Within r2SCAN, Ta2Si in contact with Si(001), with interfacial As is found to have an interface energy of 1.40 J/m².

NbIr3 in contact with 6H-SiC(0001) was studied in r²SCAN with HSE06 band edges (remark: this method failed its lab check), where its electron barrier equals 1.90 eV and its hole barrier equals 1.01 eV.

Fe as an interstitial at the interface of SiO2 on Si(001), rough model (1.69×10¹⁴ per cm²) was studied in r2SCAN (remark: a nearly equal site gives another shift; energies inside the oxide are probably several eV too high; an idealized interface; this method failed its lab check), where its energy relative to the main interface site (as an interstitial, in the interior of Si) equals -0.05 eV, its energy relative to the main interface site (as an interstitial, in the interface) equals 0.00 eV, its energy relative to the main interface site (as an interstitial, in the interior of SiO2) equals 2.74 eV and its energy relative to the main interface site (in place of O, in the interior of SiO2) equals 2.75 eV.

a CoGa(110)/Y2S3(10-1) junction was studied in r²SCAN+rVV10 (remark: this method failed a lab check: work of separation), where its work of separation equals 0.73 J/m².

a-Ga0.6Dy0.4O1.5/GaN was studied in r²SCAN with hybrid band edges (remark: a learned potential made the glass; this method failed a lab check: barrier for electrons; 4f levels left out), where its electron barrier equals 0.661 eV.

RhIn on Ge(001) was studied in r2SCAN, where its interface energy equals 0.64 J/m².

Within r²SCAN+rVV10 with HSE06 band edges, I-42d CuInSe2(110) on I-42d CuGaSe2(110) is found to have a valence offset (film less substrate) of 0.06 eV.

crystalline NbRe on amorphous ZrO2 was studied in r2SCAN (remark: a learned potential made the glass), where its work function of the parted electrode equals 4.499 eV and its unrelaxed work of separation equals 3.295 J/m².

a film of cubic GaN(110) on CaTiO3(001) was studied in r²SCAN+rVV10 with HSE06 band edges, where its valence offset (film less substrate) equals 1.94 eV and its conduction offset (film less substrate) equals 1.02 eV.

Within r²SCAN with HSE06's opening, amorphous SiO2/largely crystalline HfO2 with an oxide layer of 75% Gd and 25% Mg (remark: a learned potential made the glass; 4f levels left out) is found to have a calculated slab gap of 4.996 eV.

P42/nmc ZrO2(001) on I4/mmm Ba2HfS4(001) was studied in r²SCAN+rVV10 with HSE06 band edges, where its valence offset (film less substrate) equals -2.29 eV and its conduction offset (film less substrate) equals 1.78 eV.

Within r²SCAN+rVV10 with HSE06 band edges, a film of BeSe(110) on Gd2O3(110) (remark: 4f levels left out) is found to have a valence offset (film less substrate) of 2.18 eV and a conduction offset (film less substrate) of 0.12 eV.

Pm-3n Nb3Sn(100) on Fm-3m KF(100) was studied in r²SCAN+rVV10 with HSE06 band edges (remark: this method failed a lab check: a barrier's change between two metals on one substrate), where its electron barrier equals 1.94 eV and its hole barrier equals 6.46 eV.

CuAu(101) in contact with Si-terminated La2SiO5(010) was studied in r²SCAN+rVV10 with HSE06 band edges, where its electron barrier equals 2.61 eV.

Within r²SCAN with HSE06 band edges, Y5Si3 in contact with Si(001), with interfacial Cl (remark: this method failed its lab check) is found to have an electron barrier of 0.07 eV and a hole barrier of 1.05 eV.

HfGe2 in contact with SiGe(001) was studied in r²SCAN with HSE06 band edges, where its electron barrier equals 0.58 eV and its hole barrier equals 0.45 eV.